DFT results

Within GAM, MgBi2O4 (C2/m) (at 4.5 GPa) is found to have an average electron effective mass of 0.73 m₀. Cu2CdSnTe4 (Aem2) was studied in GGA-PBEsol (remark: doubtful: it relaxed to a cell whose proportions differ from the given one's by over 8%), where its average volume per atom equals 29.6 Å³/atom. VGa3O7 (R3m) was studied in SCAN+rVV10 (remark: doubtful: it includes the strain energy of another functional's geometry), where its formation energy from the elements equals -2.25 eV/atom. Within r²SCAN, GaInO3 (P6_1) ([0001] axis strained uniaxially by -1%) is found to have a strain energy per atom of 0.396 meV atom⁻¹ and a σ (uniaxial, tension positive) of -0.794 GPa. Within LDA, Al2CoTi (P4/mmm) is found to have a density of states within about 0.2 eV of the Fermi energy of 0.760 states/eV per atom and an average Fermi velocity of 3.191 10⁵ m/s. Within optPBE-vdW, AgCa2LiCl6 (R3) (+1% equibiaxial strain in (0001)) is found to have a reciprocal of the direction-averaged inverse hole effective mass of 3.437 m₀, a strain energy per atom of 0.482 meV atom⁻¹ and an average in-plane stress (tensile positive) of 0.397 GPa. Within HSE06, Co4Mn2GeSb (P4/mmm) is found to have a net magnetization of 1.41 μB per atom. Nb3Cr3Ge2 (R32) was studied in GGA-PBEsol, where its density of states within about 0.2 eV of the Fermi energy equals 0.537 states/eV per atom.